{"formula": "shcherbinaite (V2O5)", "case": "+3% biaxial strain in the (100) plane", "xc": "DFT-r2SCAN", "mean electron effective mass [m_e]": 3.05}
{"formula": "Ga2Al2B3As7", "sg": "I-4m2", "case": "+2.4% uniaxial strain along [100]", "xc": "revTPSS", "mean electron effective mass [m_e]": 0.31}
{"formula": "SnPtS4", "sg": "P-3m1", "xc": "PBE+D3(BJ)", "mean electron effective mass [m_e]": 0.41}
{"formula": "Cs2Pb2Cl3Br3", "sg": "P-4m2", "xc": "PBE+D3(BJ)", "mean electron effective mass [m_e]": 0.23}
{"formula": "InBN2", "sg": "P3m1", "xc": "DFT-PBEsol", "mean electron effective mass [m_e]": 0.16}
{"formula": "GaSc3O6", "sg": "R3", "xc": "DFT-r2SCAN", "mean electron effective mass [m_e]": 1.89}
{"formula": "NaAgNb2O6", "sg": "R3", "xc": "AM05", "mean electron effective mass [m_e]": 0.97}
{"formula": "cubic perovskite CsCdF3", "sg": "Pm-3m", "xc": "r2SCAN+D3(BJ)", "mean electron effective mass [m_e]": 0.42}
{"formula": "high quartz (SiO2)", "case": "-1.5% biaxial strain in the (10-10) plane", "xc": "GLLB-SC", "mean electron effective mass [m_e]": 0.57, "observed": "SiO2 (amorphous): electron mass 0.5 m_e (film, tunnelling effective mass, thermally grown thin oxide, Fowler-Nordheim tunnelling)"}
{"formula": "Na3LiS4", "sg": "P-3m1", "xc": "DFT (LDA)", "mean electron effective mass [m_e]": 0.60}
{"formula": "paraelectric LiNbO3", "sg": "R-3c", "xc": "DFT-PBEsol", "remark": "doubtful", "mean electron effective mass [m_e]": 0.57}
{"formula": "LiBiS2", "sg": "Amm2", "xc": "vdW-DF-C09", "mean electron effective mass [m_e]": 0.47}